We ran ωB97M-V/SMD//B3LYP-D4 with no outer waters on [Cu(C₉H₆NO)(H₂O)] in water (distorted T-shaped, singlet, ligand bound by 1 phenolic O and 1 ring N; ligand, in any protonation state: 8-hydroxyquinolinate) and found that its Wiberg bond order from Cu to the ligand's ring N is 0.23, its Wiberg bond order from Cu to the ligand's phenolic O is 0.09 and its Wiberg bond order from Cu to water is 0.17.